Computed values

WC gives S_{Te} in GeO6PbTe in P312 (site fraction 1/6) a calculated largest eigenvalue gap in the neighborhood of the Fermi level of 2.091 eV and a calculated energy gap between occupied and unoccupied states of 2.091 eV.
r2SCAN gives Al4CaNi2Sc in Amm2 a unit cell dimension a of 6.887 Å, a cell length b of 4.014 Å, a lattice parameter c of 9.802 Å, a density ρ of 3.804 g/cm³, a mean nearest-neighbour distance of 2.500 Å and a shortest interatomic contact of 2.420 Å.
WC predicts that Cr_{Zn} in ilmenite-type zinc metagermanate (site fraction 1/8) (remark: doubtful: the k-mesh, or the interpolation on it, may be too coarse) has a net μ_spin per cell of 3.926 μB.
TM gives CmO in Fm-3m (remark: not the ground state) a volume per atom of 14.9 A^3/atom.